Compound; Symmetry; System; Theory; Remark; Result
non-crystalline In-Zn oxide of metal composition In:Zn = 5:1; -; "H atom (neighbours In at 1.75 Å (which has 4 O), In at 2.21 Å (4 O); nearest O at 2.79 and 2.85 Å) at an O vacancy holding one H (charge -1; as H on metal; the missing O was bonded to 4 In; nearest metals In at 1.9 Å, In at 2.0 Å, In at 2.3 Å, In at 2.9 Å and Zn at 3.7 Å)"; LAK on r2SCAN geometries; "such values missed their lab check, which had only other elements; a learned potential made the glass; it may ionize in a larger cell; metals trap two of the electrons, and in HSE06 such forms are almost never as stable as charge +1"; "quadrupolar coupling C_Q(²H) 0.055 MHz; electric-field-gradient (EFG) asymmetry η 0.30"
trigonal tungsten hemicarbide; P-31m; V_W–Cl complex, Cl environment: 3 W + 5 C, off-lattice host C; r2SCAN+rVV10 on rescaled r2SCAN geometries; not checked against measurements; "vacancy trapping energy of interstitial chlorine neglecting zero-point energy (positive when trapping is favorable) 3.91 eV; trapping energy of interstitial chlorine at the vacancy (positive if trapping is favourable, including r2SCAN zero-point energy) 3.90 eV"
GaAl3P4; P-43m; Mn on Ga's site, an ordered alloy; DD-RSH-CAM; this method missed its lab check; "q_max (stable charge states) 1 e; q_min (lowest stable charge state) -1 e"
the reaction Al(iPr-amd)(CH3)* → Al(iPr-amd)* + CH3* on Al-terminated NiAl(100); -; iPr-amd: N,N'-diisopropylacetamidinate; harmonic transition-state theory on RPBE//rev-vdW-DF2; a much lower path may exist; "log10(kf/s⁻¹) at 200 °C 12.8; log10(kf/s⁻¹) at 300 °C 13.1; log10(kf/s⁻¹) at 400 °C 13.1; log10 of the reverse rate constant in s⁻¹ at 300 °C, per site at unit coverages 12.5"
gas-phase dissociation SiCl(NMe2)2 → Si(NMe2)2 + Cl; -; -; CCSD(T)//ωB97X-D3(BJ); not checked against measurements; bond cleavage energy at 0 K 2.83 eV
SiO2/Si(001) under 1.5% biaxial compressive strain; -; "Si atom (bonded to 4 O at 1.59 to 1.64 Å; 4.6 Å from the defect's centre; 5.4 Å into the amorphous SiO2 from the other interface) at interstitial H (charge +1; 4.8 Å into the amorphous SiO2 from the interface) in a stack"; r2SCAN ΔSCF on HSE06 geometries; "atoms' shifts narrowly missed their lab check; one small model of the interface; the frozen core made Si's shifts 12% too large in test molecules; includes this model's interface dipole"; Si 2p BE shift (zero at the mean line inside defect-free Si) 5.14 eV
amorphous SiO2 surface bearing 1.4 free OH groups per square nanometer; -; "etch step (*O)2Si(OH)2 + H2O(g) → (*O)Si(OH)3 + *OH (H2O breaking the Si-O back bond; once the site has reacted with 1 H2O), initial d(Si-O) = 1.61, 1.63, 1.63, 1.64 Å at the reacting Si, 1.61 Å bond broken, cell area 1.45 nm²"; transition-state theory on RPBE//r2SCAN+rVV10; "r2SCAN+rVV10 missed its lab check on barriers; one patch of a glass that a learned potential made; one site of one small amorphous model; the surface is metastable, as it has a lower form"; "log10 reaction rate (s⁻¹ per free site, from gas, 1 Torr, 25 °C) -25.6; log10 reaction rate (s⁻¹ per free site, from gas, 1 Torr, 250 °C) -14.0; log10 reaction rate (s⁻¹ per free site, from gas, 1 Torr, 600 °C) -7.7"
I loss from SiH2I2* to give SiH2I* and I* on the Si-terminated (112) facet of tetragonal-phase MoSi2 already carrying 8.1 Cl adatoms per nm²; -; slab area 1.24 × 10⁻¹⁴ cm² per cell; r2SCAN+rVV10//rev-vdW-DF2; "not checked against measurements; the surface itself rearranges; the layer rearranges into a higher form than its reference, and a lower one may exist; the layer rearranges into a lower form than its reference; the layer has a lower arrangement that the search missed; may include a further rebuilding of the surface"; energy change of the surface reaction, each species adsorbed on its own 1.19 eV
amorphous Al2O3 with 7.2 F per nm²; -; "C atom (bonded to 2 C and F; one of 2 alike) of intact adsorbed hexafluorobutadiene, coverage 0.90 per nm²"; r2SCAN+rVV10; "one small patch, and a learned potential made the glass; the surface is metastable, as it has a lower form"; "shortest C–C bond length 1.34 Å; maximum bond distance r_max(C–C) 1.42 Å; bonded C–F distance 1.35 Å; vertical distance above the highest heavy atom of the adsorbate-free surface 0.8 Å"
4H-carborundum; -; vanadium incorporated on the Si sublattice complexed with F at an interstitial site, 4H host, spin-1 center with charge -2 at the hexagonal silicon site, roughly Cs symmetric; DD-PBE0 on HSE06 geometries; -; "total carbon spin population 0.01 electrons; total fluorine spin population 0.04 electrons; total silicon spin population 0.14 electrons; total vanadium spin population 1.82 electrons"
beta-gallium sesquioxide; C2/m; F_O-Fe_Ga complex, most stable geometry for each charge state; HSE; "the supercell may bias an open shell's anisotropy; not checked against measurements"; "shift of the defect formation energy on -1.5% hydrostatic volume change, q = +1, Fermi level pinned at the valence band maximum 54 meV; shift of the defect formation energy on +1.5% hydrostatic volume change, q = +1, Fermi level pinned at the valence band maximum -56 meV; ΔE_form (-2% biaxial strain, (001) plane, q = +1, EF at VBM) 83 meV; ΔE_form (+2% biaxial strain, (001) plane, q = +1, EF at VBM) -1 meV; formation energy change ΔE_form at the VBM for defect charge +1 (uniaxial stress ∥ [100], -1% strain) -6 meV; formation energy change ΔE_form at the VBM for defect charge +1 (uniaxial stress ∥ [100], +1% strain) 7 meV"
bare TiN(100); -; "surface Ti atom (bonded to 5 N, and to Cl of the adsorbate; level with the adsorbate-free surface's top heavy atom; one of 3 alike) beside intact adsorbed MoOCl4, coverage 0.86 per nm²"; r2SCAN ΔSCF on r2SCAN+rVV10 geometries; "its lab check passed, but had no case like this; partly dissociated, with a bond stretched by over 18%; may be in another magnetic state; its calibration, in a metal, may not carry over; may include a change of magnetic state"; Ti 2p3/2 core-level binding energy relative to EF (calibrated against one experimental peak) 453.98 eV